In-Zn-O in the amorphous phase (In:Zn at. ratio 1:1), O atom (neighbours In at 2.12 Å (which has 5 O), In at 2.14 Å (6 O), In at 2.16 Å (5 O)), defect-free, quenched sample 7, 1 eV broadening, energy scale calibrated to ZnO's measured peak | r2SCAN with half a core hole (remark: such values missed their lab check; a learned potential made the glass) | onset energy of the oxygen K-edge NEXAFS spectrum at the 0.25 Mb level 530.74 eV | spectral centroid Ec of the oxygen K-edge absorption in the range 528 to 548 eV 538.05 eV | oxygen K-edge absorption peak energy (1st of 3 peaks) 533.0 eV | E_peak (O K-edge XAS, 2nd of 3 peaks) 536.3 eV | photon energy at the 3rd of 3 O K-edge absorption maxima 539.7 eV